First-principles data

compound; symmetry; system; functional; plasma energy of the free electrons [eV]
rhombohedral Th2SiP; #166; wavelength: 633, thickness: 10; PBEsol, from the optical spectrum; 3.98
Ta4CoSi; P4/mcc; -; r2SCAN+rVV10, from the optical spectrum; 2.42
L12 PbPt3; -; wavelength: 633, thickness: 10; r2SCAN, from the optical spectrum; 2.15
monoclinic Hf9Mg4Li2N14; #12; -; r2SCAN+rVV10, from the optical spectrum; 2.27
rhombohedral Ti2ScB2O2; #166; -; r2SCAN+rVV10, from the optical spectrum; 4.60
Li2Pt2ZnGe2; Pmm2; wavelength: 633, thickness: 10; PBEsol, from the optical spectrum; 6.78
hexagonal Au2Ca; #191; -; r2SCAN, from the optical spectrum; 5.96
cubic NbBaO3; -; wavelength: 633, thickness: 10; PBEsol, from the optical spectrum; 4.78
cubic AlPd2Mg; #225; -; r2SCAN, from the optical spectrum; 8.26
Lu2C2Te; C2/m; -; r2SCAN+rVV10, from the optical spectrum; 3.88
NaHg; I4/mmm; wavelength: 800, thickness: 10; PBEsol, from the optical spectrum; 6.04
orthorhombic WSrO2N; #51; -; r2SCAN, from the optical spectrum; 4.38
orthorhombic NiMoSi; #63; -; r2SCAN, from the optical spectrum; 3.02
hexagonal BaSi3; #194; -; r2SCAN+rVV10, from the optical spectrum; 6.06
tetragonal AgCsCl3; #139; -; r2SCAN+rVV10, from the optical spectrum; 2.18
Mg2HgGa; Fm-3m; wavelength: 800, thickness: 10; PBEsol, from the optical spectrum; 9.92